When Pd substituting for Ir (next to 8 Ir and 4 Li) in LiIr3 (Imm2) (16.7% Pd) is calculated with GGA-PBE, the density of states within about 0.4 eV of the Fermi level is 0.682 states/eV per atom.
When a Nb atom occupying a Re lattice site (Nb_Re) in WReO6 (tungsten rhenium oxide) (P4/mmm) (1 in 4) is calculated with GGA-PBE, the density of states within about 0.4 eV of the Fermi level is 0.122 states/eV per atom.
When HfTi2Nb3C3N3 (Cm) is calculated with PW91, the density of states within about 0.4 eV of the Fermi level is 0.324 states/eV per atom.
We ran AM05 on an Au atom occupying a Co lattice site (Au_Co) (next to 6 Co and 6 Cu) in Co-Cu-Ag compound Co2CuAg (P-6m2) (25% Au) and found that its density of states within about 0.4 eV of the Fermi level is 0.982 states/eV per atom, its spin polarisation near the Fermi level is -66.26 % and its largest spin moment on one atom is 1.692 μB.
When a neutral Te antisite on the In site (Te_In) in In2GaTe3 (indium gallium telluride) (Immm) (30-atom cell) is calculated with DFT-LDA, the density of states within about 0.4 eV of the Fermi level is 0.415 states/eV per atom.
When Ta2Nb2AsP3 (Pmm2) is calculated with GGA-PBEsol, the density of states within about 0.4 eV of the Fermi level is 0.216 states/eV per atom.
We ran DFT-LDA on a Sb atom occupying a Ge lattice site (Sb_Ge) (site 2 of 3) in Si5C2Ge3 (Cm) (1 in 9) and found that its density of states within about 0.4 eV of the Fermi level is 0.123 states/eV per atom.
When NbMoTe4 (P-6m2) (under +2.4% of biaxial strain in the (0001) plane) is calculated with optB86b-vdW, the density of states within about 0.4 eV of the Fermi level is 0.448 states/eV per atom.
When a W atom occupying a Mo lattice site (W_Mo) in MoN (molybdenum mononitride) (Amm2) (under -3% of biaxial strain in the (10-10) plane, 25% W) is calculated with GGA-PBE, the density of states within about 0.4 eV of the Fermi level is 0.539 states/eV per atom.
When Ta substituting for W in NbWS2Se2 (P3m1) (1 in 4) is calculated with PBE+D3(BJ) (remark: doubtful), the density of states within about 0.4 eV of the Fermi level is 0.491 states/eV per atom.
We ran RPBE on MgCo6Ge6 (magnesium cobalt germanide) (P6/mmm) and found that its density of states within about 0.4 eV of the Fermi level is 0.548 states/eV per atom.
When a neutral Ta vacancy (site 3 of 3) in Ta3Al5 (P4/mmm) (32-atom cell) is calculated with r²SCAN, the density of states within about 0.4 eV of the Fermi level is 0.336 states/eV per atom.